formula, symmetry, case, theory, absolute Seebeck coefficient S(T = 300 K) at doping level N = 1e+18 cm⁻³ [μV/K], absolute Seebeck coefficient S(T = 300 K) at doping level N = 1e+19 cm⁻³ [μV/K], absolute Seebeck coefficient S(T = 300 K) at doping level N = 1e+20 cm⁻³ [μV/K]
ZnInGaO4, R3m, free carriers (electrons), HSE06+SOC, -316, -138, -36
BaGeTeO6, P312, free carriers (electrons), r²SCAN+SOC, -405, -214, -70